DFT results

MgCd2Zn2O5 in #160, -2% biaxial strain in the (10-10) plane
functional: r2SCAN
calculated bandgap energy: 0.67 eV

CdCu6In in P-6m2
functional: HSE06
remark: without LO-TO splitting
maximum zone-center phonon frequency (no LO-TO splitting): 204 cm⁻¹

PbZnSe2 in #122
functional: PBEsol
remark: doubtful: the cell is unstable against strain in DFT
C11: 106.1 GPa
C12: 60.39 GPa
C13: 35.20 GPa
C33: 25.39 GPa
C44: 8.05 GPa

HfNbVN3 in Cm
functional: PBEsol
average volume per atom: 10.3 Å3/atom

MgAuPtAl in F-43m
functional: PBEsol
electronic DOS in a window of about ±0.2 eV centered on the Fermi energy: 0.283 states/eV per atom
average v_F: 11.62 10⁵ m/s
Hill-averaged shear modulus G_H: 35.48 GPa
modulus of elasticity (Hill average): 98.26 GPa
C11: 159.8 GPa
C12: 133.3 GPa

Rb2KTlI4 in P2/m, +1.2% uniaxial strain along [100]
functional: LAK
calculated bandgap energy: 3.89 eV

BaCdS2 in #166
functional: r2SCAN
remark: without LO-TO splitting
maximum zone-center phonon frequency (no LO-TO splitting): 392 cm⁻¹

Lu2AsBi in #166, +1.2% biaxial strain in the (0001) plane
functional: HSE06
lowest optical phonon frequency at Γ (imaginary shown as negative): 81.82 cm⁻¹